orthorhombic NiCu$_3$ in Cmmm (+1.2% (100) biaxial strain) was studied in DFT (PBEsol), where its longest Cu bond length in the first coordination shell equals 2.543 Å and its perpendicular strain ε$_⊥$ along the (100) normal equals -1.004 %.

orthorhombic RuCoCuAl$_3$ in Amm2 (+1.2% axial strain in the [100] direction) was studied in DFT (PBE), where its longest Cu bond length in the first coordination shell equals 3.042 Å and its average transverse strain equals -0.428 %.